Simulation summary

## Ir(hfac)(CO)* → Ir(CO)* + hfac* on the Ir(111) surface, hfac: hexafluoroacetylacetonate
harmonic transition-state theory on RPBE//rev-vdW-DF2 results
remark: DFT didn't follow the whole path
log10 of the forward rate coefficient in s⁻¹ at 200 °C: 5.1
log10 of the forward rate coefficient in s⁻¹ at 300 °C: 6.4
log10 of the forward rate coefficient in s⁻¹ at 400 °C: 7.4
log10 of the reverse reaction rate per site in s⁻¹ at unit coverages and 300 °C: 8.9

## low-density a-InGaZnO$_4$ (ρ = 4.75 g/cm³), O atom (bonded to 2 Ga and 1 Zn; 2.81 Å from the defect) at interstitial H (charge -1; as a hydroxyl; nearest metals Zn at 2.5 Å, In at 2.9 Å, Ga at 3.3 Å, Ga at 3.4 Å and Zn at 3.6 Å)
DFT-r2SCAN results
remark: not checked against measurements; a learned potential made the glass; it may ionize in a larger cell; metals trap two of the electrons, and in HSE06 such forms are almost never as stable as charge +1; without the cell's charged background, about 0.2 eV higher per unit of positive charge; with the core hole its sign may differ
O 1s BE shift (initial state only) vs. mean O BE of the defect-free film: -0.16 eV
O 1s binding energy shift in the initial-state approximation, relative to the same atom without the defect: -0.18 eV

## α-quartz O$_2$Si, $\mathrm{N_{O}}$–$\mathrm{Cu_{i}}$ pair, charge -1, spin 1/2, about C1 symmetry, nucleus: N with 2 Si at 1.64 Å and 1 Cu at 1.90 Å, part of the defect, 1.9 Å from the atom with the most spin
DFT-HSE06 results
remark: this charge is never the stable one
p-orbital spin population in the atom's PAW sphere: 0.020 electrons

## Cu(100) (clean surface), ordered monolayer of the phosphonic acid C18H39O3P (R-PO(OH)2 → RPO3* + H2, R = octadecyl)
rev-vdW-DF2 results
remark: not checked against measurements; a small difference, which magnifies errors
differential reaction energy per molecule from 3.94 to 4.51 molecules/nm² (negative = favorable): -0.5 eV
differential reaction energy per molecule from 4.51 to 5.26 molecules/nm² (negative = favorable): 2.0 eV

## substrate-free HfO$_2$ film with a thickness of 8 cation layers, cut parallel to the (011) plane of the polar Pca21 crystal, polar axis c, with 3 NH3 taken up on each face per 37 Å² cell
PBEsol on r2SCAN+rVV10 geometries results
remark: not checked against measurements
energy of the parent bulk crystal relative to the bulk monoclinic (P21/c) phase: 60.0 meV per cation

## amorphous Si2N2O with 1.7 NH2, 3.4 OH and 3.4 NH per nm², RuO4 adsorbed, 1.18 nm² cell
transition-state theory on HSE06-D3(BJ)//r2SCAN+rVV10 results
remark: not checked against measurements; an electron probably moves on adsorption; one patch of a glass that a learned potential made; the slab has a lower form
Arrhenius activation energy E$_a$,des for desorption of the intact molecule, T = 250 °C: 0.44 eV
log10 of the molecular desorption rate constant in s⁻¹ at 150 °C: 10.0
log10 of the molecular desorption rate constant in s⁻¹ at 250 °C: 11.0
log10 of the molecular desorption rate constant in s⁻¹ at 350 °C: 11.7
log10 of the molecular desorption rate constant in s⁻¹ at 450 °C: 12.2

## single gas-phase pair of neutral Mg and Sn atoms, lowest electronic state found, relative to the separate atoms
scalar-relativistic r2SCAN results
remark: not checked against measurements
two-body interaction energy at 0.5 Å separation: 1144.4 eV
two-body interaction energy at 0.6 Å separation: 659.4 eV
two-body interaction energy at 0.7 Å separation: 409.1 eV
two-body interaction energy at 0.8 Å separation: 263.2 eV
two-body interaction energy at 0.9 Å separation: 165.6 eV
two-body interaction energy at 1 Å separation: 104.5 eV

## reaction Ru(chd)(CO)3* → Ru(cyclo[CH2CHCHCHCHCH])(CO)3* + H* on Ru(10-11), chd: 1,3-cyclohexadiene
harmonic transition-state theory on rev-vdW-DF2 results
remark: this method missed its lab check on barriers
log10 of the forward rate coefficient in s⁻¹ at 200 °C: 11.1
log10 of the forward rate coefficient in s⁻¹ at 300 °C: 11.4
log10 of the forward rate coefficient in s⁻¹ at 400 °C: 11.7
log10 of the reverse reaction rate per site in s⁻¹ at unit coverages and 300 °C: 6.1
log10 of the reactive sticking coefficient at 300 °C: 0.0